Simulation summary

We ran PBEsol on HSE06 geometries on the Te_Si-V_Si associate in c-elemental silicon (charge +1, spin 1/2, about Cs symmetry, nucleus: Si with 4 Si at 2.35 to 2.36 Å, 5.91 Å from the atom with the most spin, mean of 2 alike) (remark: the isotropic part lacks core polarization) and found that its ²⁹Si isotropic hyperfine coupling constant is -12.2 MHz and its A_dip(²⁹Si) (A∥ = A_iso + 2A_dip) is -1.97 MHz. We ran PBEsol on HSE06 geometries on Fe on Si's site in 4H-SiC (space group P63mc) (4H polytype, charge +1, spin 3/2, on the hexagonal site of Si, about C3v symmetry, nucleus: Si with 4 C at 1.87 to 1.91 Å, 3.09 Å from the atom with the most spin, mean of 6 alike) (remark: the ground state is unsure; not a gapped ground state in this method; the isotropic part lacks core polarization) and found that its ²⁹Si isotropic hyperfine coupling constant is -7.77 MHz and its A_dip(²⁹Si) (A∥ = A_iso + 2A_dip) is -1.01 MHz. When Hf_Si in beta-trisilicon tetranitride (space group P63/m, hexagonal) (charge -1, spin 1/2, about Cs symmetry, nucleus: Si with 4 N at 1.67 to 1.74 Å, 3.24 Å from the atom with the most spin) is calculated with HSE06 (remark: the isotropic part lacks core polarization), the ²⁹Si isotropic hyperfine coupling constant is -13.8 MHz and the A_dip(²⁹Si) (A∥ = A_iso + 2A_dip) is -1.02 MHz. When C_Si in alpha-quartz silicon(IV) oxide (space group P3221, trigonal) (charge +1, spin 1/2, about C1 symmetry, nucleus: Si with 4 O at 1.61 to 1.62 Å, 3.49 Å from the atom with the most spin) is calculated with r²SCAN on HSE06 geometries (remark: the isotropic part lacks core polarization), the ²⁹Si isotropic hyperfine coupling constant is 2.46 MHz and the A_dip(²⁹Si) (A∥ = A_iso + 2A_dip) is -0.50 MHz.